Computed values

formula; space group; case; theory; remark; E_surf [J m⁻²]
BaSrCu2Si2; #164; (11-20) slab, d_slab = 8.2 Å; PET-OMAD-S (machine-learned potential); -; 0.9
MgAuSb; #216; (110) slab, d_slab = 13.7 Å; DFT-PBEsol; -; 0.7
Pd4Si; #125; (100) slab, d_slab = 11.0 Å; HISS; doubtful: it includes the strain energy of another functional's geometry; 1.6
CrIr; #51; (100) slab, d_slab = 12.5 Å; DFT-PBEsol; -; 2.9
Sc2Ti2Ge2N; #139; (100) slab, d_slab = 6.0 Å; DFT-r2SCAN; -; 1.7
MnIr5; #65; (010) slab, d_slab = 17.0 Å; DFT-PBEsol; -; 3.2
TaMoN; #160; (11-20) slab, d_slab = 4.4 Å; DFT-PBEsol; -; 2.9
Sr2YS3; #164; (11-20) slab, d_slab = 8.1 Å; SevenNet-0 (machine-learned potential); -; 0.6
Sr5Au4Ge; #123; (101) slab, d_slab = 11.0 Å; DFT-r2SCAN; -; 0.8
Li2MgTiO4; #119; (100) slab, d_slab = 10.1 Å; DFT-HSE06; -; 0.7
Hg2STe; I-42d; (110) surface, 6.6 Å film; DFT-r2SCAN; -; 0.2
Ta5W4Al; P4/mmm; (110) surface, 9.2 Å film; DFT-r2SCAN; -; 2.8
Cs2PdTe2; Immm; (100) surface, 4.1 Å film; DFT-r2SCAN; -; 0.4
Ni3Au2In2; #166; (0001) slab, d_slab = 6.7 Å; WC; doubtful: it includes the strain energy of another functional's geometry; 1.5
La2InGa; #225; (110) slab, d_slab = 13.5 Å; DFT-r2SCAN; -; 0.9
La2Ir2Cu; #71; (100) slab, d_slab = 8.6 Å; PET-MAD-S 1.6 (machine-learned potential); -; 1.2
Ca2NiCuSn4; #38; (010) slab, d_slab = 10.9 Å; DFT-HSE06; doubtful: it includes the strain energy of another functional's geometry; 0.7
Y2AuP2O; #12; (110) slab, d_slab = 11.5 Å; SG4; doubtful: it includes the strain energy of another functional's geometry; 1.2
K2Li2ThS4; C2/m; (010) surface, 4.1 Å film; r2SCAN+SOC; doubtful: it includes the strain energy of another functional's geometry; 0.5
TiMoAl2; #44; (010) slab, d_slab = 10.5 Å; optB88-vdW; doubtful: it includes the strain energy of another functional's geometry; 1.9
MgBe2P2; P-3m1; (11-20) surface, 10.9 Å film; DFT-r2SCAN; -; 0.9
Ta3Al2; P4/mbm; (100) surface, 10.4 Å film; DFT-HSE06; doubtful: it includes the strain energy of another functional's geometry; 3.0
MgZr2N; #160; (11-20) slab, d_slab = 4.9 Å; PET-MAD-S 1.6 (machine-learned potential); -; 1.7
CoCu3; #187; (11-20) slab, d_slab = 5.0 Å; DFT-r2SCAN; -; 2.0